Computed values

When V2WMoS8 (Imm2) is calculated with r²SCAN+D3(BJ), the ΔH$_f$ is -1.06 eV per atom. We ran r2SCAN on NpB$_6$ (P4/mmm) (remark: doubtful: it includes the strain energy of another functional's geometry) and found that its ΔH$_f$ is -0.46 eV per atom. We ran r²SCAN+D3(BJ)-ATM+SOC on Ba$_3$GeAlSn$_2$ (Imm2) and found that its ΔH$_f$ is -0.70 eV per atom. When CO$_2$ (P4$_2$/mnm) is calculated with LDA, the ΔH$_f$ is -0.34 eV per atom. We ran SevenNet-0 (machine-learned potential) on Ni$_9$ZnSb$_2$ (P4/mmm) and found that its ΔH$_f$ is -0.15 eV per atom. We ran revTPSS on IrPTe (P2$_1$/c) and found that its ΔH$_f$ is -0.46 eV per atom. We ran WC on TiCo2NiSi4 (Pm) (remark: doubtful: it includes the strain energy of another functional's geometry) and found that its ΔH$_f$ is -0.45 eV per atom. When HgPbF$_6$ (R-3) is calculated with HSE06 (remark: doubtful: it relaxed to a cell whose proportions differ from the given one's by over 8%), the ΔH$_f$ is -1.79 eV per atom. We ran PET-MAD-S 1.6 (machine-learned potential) on K$_2$CdSiTe$_4$ (I-42m) (I-42m-ordered, unlike-pair fraction 33%) and found that its ΔH$_f$ is -0.71 eV per atom. When NbVZr2Ti4As4 (Amm2) is calculated with PBEsol, the ΔH$_f$ is -0.81 eV per atom. We ran r2SCAN on BaScGeF (P4/nmm) and found that its ΔH$_f$ is -2.07 eV per atom. When BaSrCuO$_2$F$_2$ (Cmcm) is calculated with r2SCAN, the ΔH$_f$ is -2.82 eV per atom. When Pb$_3$Fe$_2$O$_4$Cl$_2$ (I4/mmm) is calculated with BEEF-vdW (remark: doubtful: it includes the strain energy of another functional's geometry), the ΔH$_f$ is -1.09 eV per atom. When CoAl$_2$Ge$_2$ (C2/m) is calculated with PBEsol, the ΔH$_f$ is -0.20 eV per atom. We ran HSE06 on HfCoCu$_4$ (F-43m) (remark: doubtful) and found that its ΔH$_f$ is -0.12 eV per atom. We ran PBEsol on LiPbCoH$_6$ (P3m1) and found that its ΔH$_f$ is -0.08 eV per atom. We ran SCAN+rVV10 on Tl$_2$NaSmCl$_6$ (Fm-3m) and found that its ΔH$_f$ is -1.79 eV per atom. When TaCo (Pnma) is calculated with r2SCAN, the ΔH$_f$ is -0.14 eV per atom. We ran MACE-MPA-0 (machine-learned potential) on Fe$_4$CoBi$_4$ (I4/m) and found that its ΔH$_f$ is 0.20 eV per atom. When Mo$_4$NiGaS$_8$ (F-43m) is calculated with HSE06 (remark: doubtful: it includes the strain energy of another functional's geometry), the ΔH$_f$ is -0.81 eV per atom. We ran PBEsol on Ba$_6$MgAu (I4/mmm) and found that its ΔH$_f$ is -0.15 eV per atom. When SrPdP (P6$_3$/mmc) is calculated with TM, the ΔH$_f$ is -0.95 eV per atom. When NbAs$_2$ (C2/m) (starting from the C2 structure) is calculated with MACE-MPA-0 (machine-learned potential), the ΔH$_f$ is -0.55 eV per atom. We ran HSE06 on In2Ga2B4AsP7 (P1) (P1 order with 17% unlike pairs) (remark: doubtful: a label or description may not fit the structure that was computed) and found that its ΔH$_f$ is -0.17 eV per atom. When BaBiSe$_2$F (P4/nmm) is calculated with LDA (remark: doubtful: it includes the strain energy of another functional's geometry), the ΔH$_f$ is -1.82 eV per atom. We ran r2SCAN on Ni$_5$AuCu$_4$Bi$_2$ (Cm) and found that its ΔH$_f$ is 0.20 eV per atom. When Ca$_2$ReO$_4$ (I4/mmm) is calculated with WC (remark: doubtful: it includes the strain energy of another functional's geometry), the ΔH$_f$ is -2.46 eV per atom. We ran HSE06 on PtPdTe$_3$Se (P3m1) (remark: doubtful: it includes the strain energy of another functional's geometry) and found that its ΔH$_f$ is -0.43 eV per atom. We ran SevenNet-0 (machine-learned potential) on ordered Ba$_{0.5}$Sr$_{0.5}$HfO$_3$ (R3m) and found that its ΔH$_f$ is -3.41 eV per atom. When Nb2Ru5 (R-3m) is calculated with PET-OMAD-S (machine-learned potential), the ΔH$_f$ is 0.14 eV per atom. We ran PBEsol on GaAl4PSb4 (R3m) and found that its ΔH$_f$ is -0.15 eV per atom. When BaCa2Sn (Cmcm) is calculated with BEEF-vdW (remark: doubtful: it includes the strain energy of another functional's geometry), the ΔH$_f$ is -0.45 eV per atom.